[SCAN+rVV10] rhombohedral NbTa5N3 in R3, No. 146, neutral N vacancy, 36-atom cell: N(E) within ~0.4 eV of E_F = 0.441 states/eV per atom
[PBEsol] rhombohedral Ga4IrRu2Sr in R-3m, No. 166, Ir-site Ni, 1 in 4: ΔE_sub = -0.1 eV
[r2SCAN-L] MgHf2C in R-3m: N(E) within ~0.2 eV of E_F = 0.463 states/eV per atom, average electron speed at the Fermi level = 3.750 10⁵ m/s
[HSE06] tetragonal CuCsC2 in P42/mmc, No. 131, C-site P, 1 in 16: computed maximum bandgap in the neighbourhood of the Fermi energy = 1.755 eV, computed HOMO-LUMO energy gap ΔE_HL = 0.851 eV, net spin magnetization integrated over the cell = 1 Bohr magnetons, largest on-site spin moment = 0.270 Bohr magnetons
[PBEsol] rhombohedral NiPtF2 (11-20) surface in R-3m, No. 166, 7.0 Å film: electron work function = 5.1 eV
[rev-vdW-DF2] SnGeS3 in P21/c, sheet, 2 layers: electron affinity χ = 4.2 eV
[HSE06] YAgZrS4 in Imma, As substituting for S (next to 1 Ag, 2 Y and 1 Zr), 1 in 16 (remark: doubtful: it includes the strain energy of another functional's geometry): ΔE_sub = 3.1 eV
[r2SCAN] Sc2InS in R-3m: cell length a = 3.573 Å, c-axis lattice parameter = 22.66 Å, density ρ = 4.709 g cm⁻³, average nearest-neighbor distance ⟨d_NN⟩ = 2.679 Å, shortest interatomic distance d_min = 2.547 Å
[HSE12s] V4AlSe8 in F-43m: largest on-site spin moment = 1.963 Bohr magnetons
[sX-LDA] orthorhombic Nb3Sc6LiNa2N12 in Fmm2, No. 42 (remark: doubtful: it includes the strain energy of another functional's geometry): ΔE_mix vs. Fmm2 LiSc2NbN4 and Fmm2 NaSc2NbN4 = 0.089 meV/atom
[PET-MAD-S 1.6 (machine-learned potential)] Y5S6 in C2/m: atomic volume = 23 Å3/atom
[r2SCAN+rVV10] Ni2SnSb in Pbcm, (010) surface, 10.2 Å film: N(E) within ~0.2 eV of E_F = 0.563 states/eV per atom